## tetragonal MoSi₂(110) ∥ wurtzite AlN(0001̄) (N-terminated) coincidence interface with Sb on an Si site, substitution at the most compressed Si site, coverage one solute per 0.71 nm², 4 and 9 surface cells matched, relative rotation 0.1°, AlN strained -2.8% and -3.1%
DFT (r2SCAN) results
remark: not checked against measurements; an idealized interface, with no sites tried inside the AlN
energy change on moving the solute from a substitutional site in bulk MoSi₂ to the segregation site: 0.35 eV

## Sb substituting for Si at the coincidence interface of tetragonal MoSi2(110) with N-terminated WC-type TaN(0001), substituting on the most open Si site, one solute atom per 0.71 nm², matched at 4:9 surface cells, rotated by 0.1°, TaN strained by 2.8% and 2.5%
DFT (r2SCAN) results
remark: not checked against measurements; an idealized interface, with no sites tried inside the TaN
energy change on moving the solute from a substitutional site in bulk MoSi₂ to the segregation site: -1.49 eV

## Mg on the Mo site at the coincidence interface between tetragonal MoSi₂(110) and Ti-terminated TiN(111), area per solute 0.71 nm², supercell with 4:9 surface cells, rotation angle 0.1°, in-plane strains in TiN of 0.9% and 0.6%
DFT (r2SCAN) results
remark: not checked against measurements; an idealized interface, with no sites tried inside the TiN
min E_seg vs. substitutional solute in bulk MoSi₂ (E_seg < 0: segregation favored): -1.36 eV

## Mo in place of Si at the coincidence heterointerface of tetragonal MoSi₂(110) and Si-terminated zinc-blende (3C) SiC(111), replacing the most compressed Si, coverage one antisite atom per 0.71 nm², 4:9 matching of surface cells, rotation 0.1°, SiC strain -2% and -2.3%
DFT (r2SCAN) results
remark: not checked against measurements; an idealized interface, with no sites tried inside the SiC
energy change on moving the solute from a substitutional site in bulk MoSi₂ to the segregation site: -0.69 eV

## S at a Si site of the coincidence interface joining the (110) face of tetragonal MoSi₂ to the (0001) face of β-Si₃N₄, substitution at the most open Si site, coverage one solute per 0.53 nm², 3 and 1 surface cells matched, relative rotation 29.9°, Si₃N₄ strained 3.1% and 2.8%
DFT (r2SCAN) results
remark: not checked against measurements; an idealized interface, with no sites tried inside the Si3N4
energy change on moving the solute from a substitutional site in bulk MoSi₂ to the segregation site: -1.74 eV

## Cl-on-Si substitution at the tetragonal-MoSi₂(110)/Ru(0001) coincidence interface, most open Si site substituted, 1 solute/1.24 nm², supercell of 7:19 surface cells, relative rotation 4.2°, strain in Ru 1.6% and 1.3%
DFT (r2SCAN) results
remark: not checked against measurements; an idealized interface, with no sites tried inside the Ru
energy change on moving the solute from a substitutional site in bulk MoSi₂ to the segregation site: -0.87 eV

## Ru substituting for Si at the (211) twin boundary in C11b MoSi2, one solute atom per 0.85 nm²
RPBE results
remark: not checked against measurements; the solute relaxes over 1 Å off that site
min E_seg vs. substitutional solute in bulk MoSi₂ (E_seg < 0: segregation favored): -2.56 eV

## B substituting for Si at the coincidence interface of tetragonal MoSi2(110) with Ti(0001), one solute atom per 0.71 nm², matched at 4:9 surface cells, rotated by 0.1°, Ti strained by 2.8% and 2.5%
RPBE results
remark: not checked against measurements; an idealized interface, with no sites tried inside the Ti; a lower structure may exist; a lower, rearranged form isn't counted; the solute relaxes over 1 Å off that site
min E_seg vs. substitutional solute in bulk MoSi₂ (E_seg < 0: segregation favored): -0.95 eV